r2SCAN gives ZrO2 (Pca2₁) doped with Si at 6.25% of the cation sublattice ((111) film at -1% biaxial strain, one quasi-random Zr30Si2O64 cell, uniform polarization reversal with the polar and spacer layers swapping roles) (remark: the same calculation in r2SCAN+rVV10 missed its lab check; real films switch at far lower fields) a forward intrinsic coercive field (maximum-slope estimate from the switching path) of 8.1 MV/cm and an intrinsic switching field from the maximum slope of the energy path, backward of 24.5 MV/cm. LDA predicts that ZrO2 (polar orthorhombic Pca2₁) doped with Ga on 6.25% of the cation sublattice and charge-balanced by vacancies on 1.56% of O sites (stress-free, one quasi-random Zr30Ga2O63 cell, uniform polarization reversal with oxygen crossing the cation planes, through Pbcm) (remark: the same calculation in r2SCAN+rVV10 missed its lab check; real films switch at far lower fields) has a forward intrinsic coercive field (maximum-slope estimate from the switching path) of 15.4 MV/cm and an intrinsic switching field from the maximum slope of the energy path, backward of 13.7 MV/cm. r2SCAN gives HfO2 (polar orthorhombic Pca2₁) doped with Sr on 3.12% of the cation sublattice and charge-balanced by vacancies on 1.56% of O sites ((111) film at +3% biaxial strain, one quasi-random Hf31SrO63 cell, uniform polarization reversal with the polar and spacer layers swapping roles) (remark: the same calculation in r2SCAN+rVV10 missed its lab check; real films switch at far lower fields) a forward intrinsic coercive field (maximum-slope estimate from the switching path) of 7.6 MV/cm and an intrinsic switching field from the maximum slope of the energy path, backward of 6.9 MV/cm. r²SCAN+rVV10 predicts that Pca2₁ Hf0.5Zr0.5O2 with 6.25% Y on cation sites and 3.12% F on anion sites (stress-free, one quasi-random Hf15Zr15Y2O62F2 cell, uniform polarization reversal through the tetragonal structure) (remark: this method missed its lab check; real films switch at far lower fields) has a forward intrinsic coercive field (maximum-slope estimate from the switching path) of 13.1 MV/cm and an intrinsic switching field from the maximum slope of the energy path, backward of 12.4 MV/cm. LDA gives polar orthorhombic (Pca21) ZrO2 with La on 6.25% of the cation sites, Si on 3.12% of the cation sites and compensating vacancies on 1.56% of the O sites (stress-free, one quasi-random Zr29La2SiO63 cell, uniform polarization reversal with oxygen crossing the cation planes, through Pbcm) (remark: the same calculation in r2SCAN+rVV10 missed its lab check; real films switch at far lower fields) a forward intrinsic coercive field (maximum-slope estimate from the switching path) of 16.9 MV/cm and an intrinsic switching field from the maximum slope of the energy path, backward of 13.3 MV/cm. LDA predicts that wurtzite GaN with Ca on 16.7% of the cation sites and Hf on 16.7% of the cation sites (stress-free, one quasi-random Ga32Ca8Hf8N48 cell, uniform polarization reversal through the layered hexagonal structure) (remark: the same calculation in r2SCAN+rVV10 missed its lab check; real films switch at far lower fields) has a forward intrinsic coercive field (maximum-slope estimate from the switching path) of 20.6 MV/cm and an intrinsic switching field from the maximum slope of the energy path, backward of 20.8 MV/cm. r²SCAN+rVV10 predicts that ZrO2 (Pca2₁) doped with Ti at 6.25% of the cation sublattice ((001) film at +1% biaxial strain, one quasi-random Zr30Ti2O64 cell, uniform polarization reversal with oxygen crossing the cation planes, through Pbcm) (remark: this method missed its lab check; real films switch at far lower fields) has a forward intrinsic coercive field (maximum-slope estimate from the switching path) of 12.9 MV/cm and an intrinsic switching field from the maximum slope of the energy path, backward of 13.0 MV/cm. r2SCAN predicts that Hf0.5Zr0.5O2 (polar orthorhombic Pca2₁) doped with Zn on 6.25% of the cation sublattice and charge-balanced by vacancies on 3.12% of O sites (stress-free, one quasi-random Hf15Zr15Zn2O62 cell, uniform polarization reversal through the tetragonal structure) (remark: the same calculation in r2SCAN+rVV10 missed its lab check; real films switch at far lower fields) has a forward intrinsic coercive field (maximum-slope estimate from the switching path) of 10.6 MV/cm and an intrinsic switching field from the maximum slope of the energy path, backward of 8.1 MV/cm. PBEsol gives polar orthorhombic (Pca21) Hf0.5Zr0.5O2 with Ge on 3.12% of the cation sites (stress-free, one quasi-random Zr16Hf15GeO64 cell, uniform polarization reversal with the polar and spacer layers swapping roles) (remark: the same calculation in r2SCAN+rVV10 missed its lab check; another path to the same state is lower; real films switch at far lower fields) a forward intrinsic coercive field (maximum-slope estimate from the switching path) of 14.5 MV/cm and an intrinsic switching field from the maximum slope of the energy path, backward of 14.4 MV/cm. r²SCAN+rVV10 gives polar orthorhombic (Pca21) HfO2 with Ce on 12.5% of the cation sites, with the dopants filling adjacent cation planes in turn, normal to the polar phase's c axis (stress-free, Hf28Ce4O64 cell, uniform polarization reversal through the tetragonal structure) (remark: this method missed its lab check; real films switch at far lower fields) a forward intrinsic coercive field (maximum-slope estimate from the switching path) of 13.3 MV/cm and an intrinsic switching field from the maximum slope of the energy path, backward of 13.0 MV/cm. r2SCAN predicts that ZrO2 (polar orthorhombic Pca2₁) doped with Y on 6.25% of the cation sublattice and charge-balanced by vacancies on 1.56% of O sites (stress-free, one quasi-random Zr30Y2O63 cell, uniform polarization reversal with the polar and spacer layers swapping roles) (remark: the same calculation in r2SCAN+rVV10 missed its lab check; real films switch at far lower fields) has a forward intrinsic coercive field (maximum-slope estimate from the switching path) of 7.6 MV/cm and an intrinsic switching field from the maximum slope of the energy path, backward of 5.6 MV/cm. LDA predicts that wurtzite Al0.67Sc0.33N doped with 16.7% In on the cation sites (stress-free, one quasi-random Al24Sc16In8N48 cell, uniform polarization reversal through the layered hexagonal structure) (remark: the same calculation in r2SCAN+rVV10 missed its lab check; real films switch at far lower fields) has a forward intrinsic coercive field (maximum-slope estimate from the switching path) of 12.0 MV/cm and an intrinsic switching field from the maximum slope of the energy path, backward of 12.4 MV/cm. r²SCAN+rVV10 gives Hf0.5Zr0.5O2 (Pca2₁) doped with Ce at 6.25% of the cation sublattice ((001) film at -3% biaxial strain, one quasi-random Hf15Zr15Ce2O64 cell, uniform polarization reversal through the tetragonal structure) (remark: this method missed its lab check; real films switch at far lower fields) a forward intrinsic coercive field (maximum-slope estimate from the switching path) of 13.4 MV/cm and an intrinsic switching field from the maximum slope of the energy path, backward of 12.9 MV/cm. r²SCAN+rVV10 gives GaN (wurtzite), Zn content 25% and Ti content 25% of cation sites (stress-free, one quasi-random Ga24Zn12Ti12N48 cell, uniform polarization reversal through the layered hexagonal structure) (remark: this method missed its lab check; real films switch at far lower fields) a forward intrinsic coercive field (maximum-slope estimate from the switching path) of 22.5 MV/cm and an intrinsic switching field from the maximum slope of the energy path, backward of 21.0 MV/cm. r2SCAN predicts that Hf0.5Zr0.5O2 (polar orthorhombic Pca2₁) doped with Mg on 6.25% of the cation sublattice and charge-balanced by vacancies on 3.12% of O sites (stress-free, one quasi-random Hf15Zr15Mg2O62 cell, uniform polarization reversal with oxygen crossing the cation planes, through Pbcm) (remark: the same calculation in r2SCAN+rVV10 missed its lab check; real films switch at far lower fields) has a forward intrinsic coercive field (maximum-slope estimate from the switching path) of 21.2 MV/cm and an intrinsic switching field from the maximum slope of the energy path, backward of 14.9 MV/cm. PBEsol gives wurtzite GaN doped with 41.7% Y on the cation sites (stress-free, one quasi-random Ga28Y20N48 cell, uniform polarization reversal through the layered hexagonal structure) (remark: the same calculation in r2SCAN+rVV10 missed its lab check; real films switch at far lower fields) a forward intrinsic coercive field (maximum-slope estimate from the switching path) of 15.7 MV/cm and an intrinsic switching field from the maximum slope of the energy path, backward of 18.0 MV/cm. r²SCAN+rVV10 gives Lu- and Ta-codoped o-Hf0.5Zr0.5O2 (Pca2₁), Lu at 12.5% and Ta at 12.5% of the cation sublattice (stress-free, one quasi-random Hf12Zr12Lu4Ta4O64 cell, uniform polarization reversal through the tetragonal structure) (remark: this method missed its lab check; real films switch at far lower fields) a forward intrinsic coercive field (maximum-slope estimate from the switching path) of 12.7 MV/cm and an intrinsic switching field from the maximum slope of the energy path, backward of 13.5 MV/cm. PBEsol gives HfO2 (Pca2₁) doped with Ce at 12.5% of the cation sublattice (stress-free, one quasi-random Hf28Ce4O64 cell, uniform polarization reversal with oxygen crossing the cation planes, through Pbcm) (remark: the same calculation in r2SCAN+rVV10 missed its lab check; real films switch at far lower fields) a forward intrinsic coercive field (maximum-slope estimate from the switching path) of 16.6 MV/cm and an intrinsic switching field from the maximum slope of the energy path, backward of 16.6 MV/cm. PBEsol predicts that wurtzite ZnO doped with 33.3% Mg on the cation sites ((0001) film at 0% biaxial strain, one quasi-random Zn32Mg16O48 cell, uniform polarization reversal through the layered hexagonal structure) (remark: the same calculation in r2SCAN+rVV10 missed its lab check; real films switch at far lower fields) has a forward intrinsic coercive field (maximum-slope estimate from the switching path) of 23.0 MV/cm and an intrinsic switching field from the maximum slope of the energy path, backward of 23.1 MV/cm. r²SCAN+rVV10 predicts that AlN (wurtzite), Si content 12.5% of cation sites, compensating cation vacancies 4.17% of cation sites (stress-free, one quasi-random Al40Si6N48 cell, uniform polarization reversal through the layered hexagonal structure) (remark: this method missed its lab check; real films switch at far lower fields) has a forward intrinsic coercive field (maximum-slope estimate from the switching path) of 31.2 MV/cm and an intrinsic switching field from the maximum slope of the energy path, backward of 30.0 MV/cm. r²SCAN+rVV10 predicts that polar orthorhombic (Pca21) Hf0.5Zr0.5O2 with Y on 6.25% of the cation sites and compensating vacancies on 1.56% of the O sites ((001) film at +2% biaxial strain, one quasi-random Hf15Zr15Y2O63 cell, uniform polarization reversal with the polar and spacer layers swapping roles) (remark: this method missed its lab check; the path passes a structure below both polar states; probably an upper bound; real films switch at far lower fields) has a forward intrinsic coercive field (maximum-slope estimate from the switching path) of 20.6 MV/cm and an intrinsic switching field from the maximum slope of the energy path, backward of 17.4 MV/cm. PBEsol gives La- and Ta-codoped o-ZrO2 (Pca2₁), La at 3.12% and Ta at 3.12% of the cation sublattice (stress-free, one quasi-random Zr30LaTaO64 cell, uniform polarization reversal through the tetragonal structure) (remark: the same calculation in r2SCAN+rVV10 missed its lab check; real films switch at far lower fields) a forward intrinsic coercive field (maximum-slope estimate from the switching path) of 9.7 MV/cm and an intrinsic switching field from the maximum slope of the energy path, backward of 10.0 MV/cm. r²SCAN+rVV10 predicts that GaN (wurtzite), Zn content 8.33% and Ti content 8.33% of cation sites (stress-free, one quasi-random Ga40Zn4Ti4N48 cell, uniform polarization reversal through the layered hexagonal structure) (remark: this method missed its lab check; real films switch at far lower fields) has a forward intrinsic coercive field (maximum-slope estimate from the switching path) of 33.1 MV/cm and an intrinsic switching field from the maximum slope of the energy path, backward of 31.8 MV/cm. LDA gives Al0.67Sc0.33N (wurtzite), Hf content 6.25% of cation sites, compensating cation vacancies 2.08% of cation sites (stress-free, one quasi-random Al28Sc16Hf3N48 cell, uniform polarization reversal through the layered hexagonal structure) (remark: the same calculation in r2SCAN+rVV10 missed its lab check; real films switch at far lower fields) a forward intrinsic coercive field (maximum-slope estimate from the switching path) of 6.1 MV/cm and an intrinsic switching field from the maximum slope of the energy path, backward of 3.2 MV/cm. LDA predicts that polar orthorhombic (Pca21) HfO2 with La on 6.25% of the cation sites and Mo on 3.12% of the cation sites (stress-free, one quasi-random Hf29La2MoO64 cell, uniform polarization reversal with oxygen crossing the cation planes, through Pbcm) (remark: the same calculation in r2SCAN+rVV10 missed its lab check; real films switch at far lower fields) has a forward intrinsic coercive field (maximum-slope estimate from the switching path) of 18.7 MV/cm and an intrinsic switching field from the maximum slope of the energy path, backward of 18.5 MV/cm. PBEsol predicts that ZrO2 (polar orthorhombic Pca2₁) doped with Ba on 3.12% of the cation sublattice and charge-balanced by vacancies on 1.56% of O sites ((001) film at -2% biaxial strain, one quasi-random Zr31BaO63 cell, uniform polarization reversal with the polar and spacer layers swapping roles) (remark: the same calculation in r2SCAN+rVV10 missed its lab check; real films switch at far lower fields) has a forward intrinsic coercive field (maximum-slope estimate from the switching path) of 10.2 MV/cm and an intrinsic switching field from the maximum slope of the energy path, backward of 7.4 MV/cm. r2SCAN predicts that Gd- and Nb-codoped o-ZrO2 (Pca2₁), Gd at 3.12% and Nb at 3.12% of the cation sublattice (stress-free, one quasi-random Zr30GdNbO64 cell, uniform polarization reversal through the tetragonal structure) (remark: the same calculation in r2SCAN+rVV10 missed its lab check; real films switch at far lower fields) has a forward intrinsic coercive field (maximum-slope estimate from the switching path) of 9.2 MV/cm and an intrinsic switching field from the maximum slope of the energy path, backward of 9.2 MV/cm. r²SCAN+rVV10 predicts that Hf0.5Zr0.5O2 (polar orthorhombic Pca2₁) doped with Al on 6.25% of the cation sublattice and charge-balanced by vacancies on 1.56% of O sites ((111) film at 0% biaxial strain, one quasi-random Hf15Zr15Al2O63 cell, uniform polarization reversal through the tetragonal structure) (remark: this method missed its lab check; the tetragonal structure is distorted; real films switch at far lower fields) has a forward intrinsic coercive field (maximum-slope estimate from the switching path) of 7.8 MV/cm and an intrinsic switching field from the maximum slope of the energy path, backward of 5.2 MV/cm. LDA predicts that ZrO2 (polar orthorhombic Pca2₁) doped with Sc on 6.25% of the cation sublattice and charge-balanced by vacancies on 1.56% of O sites ((111) film at +1% biaxial strain, one quasi-random Zr30Sc2O63 cell, uniform polarization reversal with oxygen crossing the cation planes, through Pbcm) (remark: the same calculation in r2SCAN+rVV10 missed its lab check; real films switch at far lower fields) has a forward intrinsic coercive field (maximum-slope estimate from the switching path) of 16.7 MV/cm and an intrinsic switching field from the maximum slope of the energy path, backward of 16.3 MV/cm. r²SCAN+rVV10 predicts that ZrO2 (polar orthorhombic Pca2₁) doped with In on 12.5% of the cation sublattice and charge-balanced by vacancies on 3.12% of O sites (stress-free, one quasi-random Zr28In4O62 cell, uniform polarization reversal with oxygen crossing the cation planes, through Pbcm) (remark: this method missed its lab check; real films switch at far lower fields) has a forward intrinsic coercive field (maximum-slope estimate from the switching path) of 13.8 MV/cm and an intrinsic switching field from the maximum slope of the energy path, backward of 13.6 MV/cm. PBEsol gives HfO2 (Pca2₁) doped with Ce at 6.25% of the cation sublattice ((001) film at +2% biaxial strain, one quasi-random Hf30Ce2O64 cell, uniform polarization reversal with the polar and spacer layers swapping roles) (remark: the same calculation in r2SCAN+rVV10 missed its lab check; real films switch at far lower fields) a forward intrinsic coercive field (maximum-slope estimate from the switching path) of 21.7 MV/cm and an intrinsic switching field from the maximum slope of the energy path, backward of 22.0 MV/cm. r²SCAN+rVV10 gives orthorhombic Pca2_1 ZrO2 with Y and Ga on 3.12% and 3.12% of the cation sites and compensating V_O on 1.56% of the O sites (stress-free, one quasi-random Zr30YGaO63 cell, uniform polarization reversal with oxygen crossing the cation planes, through Pbcm) (remark: this method missed its lab check; real films switch at far lower fields) a forward intrinsic coercive field (maximum-slope estimate from the switching path) of 13.4 MV/cm and an intrinsic switching field from the maximum slope of the energy path, backward of 12.7 MV/cm.